DFT results

According to the study of a defect (r2SCAN, against HSE06's band edges), Cr incorporated on the Sc sublattice in rhombohedral O3 Sc2 in #167 has a defect formation energy for a midgap Fermi level, minimized over the allowed atomic chemical potentials of 0.58 eV.
At the DFT-r2SCAN level, a B interstitial in rhombohedral Al3 N1 O3 in #166 shows a binding energy of an extra boron atom to the host lattice of -6.60 eV, an excess volume of the cell with one added B atom over the pristine cell of 16.8 Å3 and a change in total magnetic moment of the cell on adding one B atom of 1 Bohr magnetons.
At the RPBE level, BaPd2Zn3 in Cmcm (remark: +0.11 eV on another face) shows a RPBE adsorption energy of H of -0.25 eV.
According to DFT-r2SCAN, a (0001) slab of hexagonal Ba2 Cu1 Zn1 in #194 has a molecular N2 adsorption energy (DFT, r2SCAN) of -0.48 eV.
At the r2SCAN, harmonic level, monoclinic C3 V2 Zr2 in #12 shows a lowest Γ-point optical phonon frequency (r2SCAN, negative if imaginary) of 182 cm-1, a r2SCAN maximum zone-center phonon frequency without the nonanalytic correction of 693 cm-1, a r2SCAN frequency of the softest cell-doubling mode (imaginary shown as negative) of 97 cm-1, a frequency of the most unstable phonon mode from r2SCAN (negative, or 0 if all modes are stable) of 0 cm-1, a maximum phonon frequency (r2SCAN) of 697 cm-1 and a mean vibrational frequency from the r²SCAN functional of 394 cm-1.
According to r2SCAN with the RPA's correction, a neutral vacancy on the Al sublattice in tetragonal Al8 Co1 Y2 in #123 has an Al vacancy formation energy with RPA correction of 1.48 eV.
According to r2SCAN+rVV10, tetragonal Ba1 Cu2 Sb2 in #129 has a surface energy weighted by Wulff facet area fractions of 0.764 J m⁻², an equilibrium morphology flatness of 1, an elongation of the Wulff shape of 1.05, a sphericity Ψ of the equilibrium particle shape of 0.95 and an E_form (5 nm NP) of -0.417 eV per atom.
At the r2SCAN, against HSE06's band edges level, a H interstitial in orthorhombic RuTe2 shows an E_C − E_D of 0.19 eV, a deepest defect transition level, from the nearer of the VBM and CBM of 0.19 eV, an acceptor ionisation energy (E_A − E_V) of 0.88 eV and a formation energy of H_i⁺ at the VBM of 1.15 eV.